First-principles data

Crystal, Space group, Case, Method, Remark, Result
Rh2Si, "Pnma, No. 62", "Ga replacing Si (Ga(Si)), 1 in every 8 substituted", SG4, -, D(E) averaged from about 0.4 eV below to about 0.4 eV above E_F 0.682 states/eV per atom
Ni8HfY3, "R3m, No. 160", "neutral Y vacancy defect (Vac(Y)) (next to 3 Hf, 12 Ni and 1 Y), 36 atoms/cell", HSE06, -, D(E) averaged from about 0.4 eV below to about 0.4 eV above E_F 0.475 states/eV per atom
W4TaGe2Si8, "I4/mmm, No. 139", -, HSE06, -, D(E) averaged from about 0.4 eV below to about 0.4 eV above E_F 0.132 states/eV per atom
Fe2P-type Pt2Ge, "P-62m, No. 189", "Pd replacing Pt (Pd(Pt)) (10-fold site), 8.33% Pd-doped", r2SCAN, doubtful, D(E) averaged from about 0.4 eV below to about 0.4 eV above E_F 0.262 states/eV per atom
In3Pd12W, "P4/mmm, No. 123", "neutral Pd vacancy defect (Vac(Pd)) (site 3 of 5), 32 atoms/cell", rMS-RPBEl, -, D(E) averaged from about 0.4 eV below to about 0.4 eV above E_F 0.516 states/eV per atom
La2NTe, Cccm, "Br substituting for Te, 1 in 8", PBEsol, -, D(E) averaged from about 0.4 eV below to about 0.4 eV above E_F 0.558 states/eV per atom
In3PtMg12, "P4/mmm, No. 123", -, optB86b-vdW, -, D(E) averaged from about 0.4 eV below to about 0.4 eV above E_F 0.422 states/eV per atom
Pt2CaO4, "P42/mmc, No. 131", "neutral N interstitial defect (N(i)), 28 atoms/cell", HSE06, -, D(E) averaged from about 0.4 eV below to about 0.4 eV above E_F 0.225 states/eV per atom
ordered Zr3Ga0.5Al0.5, "P-6m2, No. 187", "neutral Zr vacancy defect (Vac(Zr)) (site 1 of 2), 24 atoms/cell", LDA, -, D(E) averaged from about 0.4 eV below to about 0.4 eV above E_F 0.997 states/eV per atom
Pt2RuSc3, "P4/mmm, No. 123", "neutral Pt vacancy defect (Vac(Pt)), 24 atoms/cell", PBEsol, -, D(E) averaged from about 0.4 eV below to about 0.4 eV above E_F 0.504 states/eV per atom
TiNi3Si8, R-3m, "Co substituting for Ni (site 2 of 2), 1 in 12", HISS, -, D(E) averaged from about 0.4 eV below to about 0.4 eV above E_F 0.218 states/eV per atom
PdPtTiMg, "F-43m, No. 216", "neutral Pt-on-Pd antisite (Pt(Pd)), 32 atoms/cell", rev-vdW-DF2, -, D(E) averaged from about 0.4 eV below to about 0.4 eV above E_F 0.795 states/eV per atom
Ni2AgTe3, P-3m1, "neutral Ag vacancy, 36-atom cell", r2SCAN, -, D(E) averaged from about 0.4 eV below to about 0.4 eV above E_F 0.344 states/eV per atom
Cu2GeTe3, "Cm, No. 8", -, HISS, -, D(E) averaged from about 0.4 eV below to about 0.4 eV above E_F 0.071 states/eV per atom
CrFe2Ni9, P4/mmm, "Mo substituting for Fe, 1 in 8", r2SCAN, -, D(E) averaged from about 0.4 eV below to about 0.4 eV above E_F 0.791 states/eV per atom; spin polarisation near the Fermi level -1.08 %; M_tot per cell 55.3 μB; maximum local spin moment 3.264 μB
Sc2GeS, "R-3m, No. 166", "Cl replacing S (Cl(S)), 1 in every 7 substituted", r2SCAN, -, D(E) averaged from about 0.4 eV below to about 0.4 eV above E_F 0.224 states/eV per atom
NbZrHf2S8, "P3m1, No. 156", "N replacing S (N(S)) (site 1 of 8), 1 in every 24 substituted", HSE12s, -, D(E) averaged from about 0.4 eV below to about 0.4 eV above E_F 0.255 states/eV per atom
Si4C, "I41/amd, No. 141", "As replacing Si (As(Si)) (next to 2 C), 1 in every 40 substituted", HSE06, -, D(E) averaged from about 0.4 eV below to about 0.4 eV above E_F 0.104 states/eV per atom
VCu2S4, -, "As replacing S (As(S)) in a sheet, 1 in every 16 substituted", HSE06, -, D(E) averaged from about 0.4 eV below to about 0.4 eV above E_F 0.245 states/eV per atom
AlPd3Pt4, "C2/m, No. 12", -, optB88-vdW, -, D(E) averaged from about 0.4 eV below to about 0.4 eV above E_F 0.947 states/eV per atom
Sn3PtBa, "I4mm, No. 107", -, r2SCAN+SOC, -, D(E) averaged from about 0.4 eV below to about 0.4 eV above E_F 0.315 states/eV per atom
Zn2EuGe2, "I4/mmm, No. 139", -, BLYP+U+SOC, -, D(E) averaged from about 0.4 eV below to about 0.4 eV above E_F 0.327 states/eV per atom; maximum local spin moment 6.711 μB; largest orbital moment magnitude on any atom 0.029 μB
Pd6Y2PS7, "R3, No. 146", dopants far apart, HSE06, -, D(E) averaged from about 0.4 eV below to about 0.4 eV above E_F 0.208 states/eV per atom
La6CuAuAl6Si4, P-62m, -, vdW-DF-cx, -, D(E) averaged from about 0.4 eV below to about 0.4 eV above E_F 0.475 states/eV per atom
ScTiSi, P4/nmm, -, PBEsol, -, D(E) averaged from about 0.4 eV below to about 0.4 eV above E_F 0.924 states/eV per atom
ordered Ba0.75Sr0.25, "Cmcm, No. 63", -, r2SCAN, -, D(E) averaged from about 0.4 eV below to about 0.4 eV above E_F 1.436 states/eV per atom
Mg3ScPt12, P4/mmm, -, rev-vdW-DF2, -, D(E) averaged from about 0.4 eV below to about 0.4 eV above E_F 0.756 states/eV per atom
FeLaSi2, "P21/m, No. 11", -, BEEF-vdW, -, D(E) averaged from about 0.4 eV below to about 0.4 eV above E_F 0.594 states/eV per atom
AlCo3Zr2, "P63/mmc, No. 194", "Pt replacing Co (Pt(Co)), 5.56% Pt-doped", HISS, "doubtful: the average over energy may be far from the value at the Fermi level itself, and can even change the other way", D(E) averaged from about 0.4 eV below to about 0.4 eV above E_F 0.445 states/eV per atom
Ni3Ga7, Im-3m, "neutral Ga vacancy (7-fold site), 40-atom cell", PBEsol, -, D(E) averaged from about 0.4 eV below to about 0.4 eV above E_F 0.319 states/eV per atom
Ni6RhFe, "P4/mmm, No. 123", "Mn replacing Fe (Mn(Fe)), 1 in every 4 substituted", vdW-DF2, -, D(E) averaged from about 0.4 eV below to about 0.4 eV above E_F 1.379 states/eV per atom; spin polarisation near the Fermi level -35.45 %; M_tot per cell 28.43 μB; maximum local spin moment 3.161 μB
Zn2Rh3Zr, "P-3m1, No. 164", "Nb replacing Zr (Nb(Zr)), 1 in every 6 substituted", PBEsol, -, D(E) averaged from about 0.4 eV below to about 0.4 eV above E_F 0.365 states/eV per atom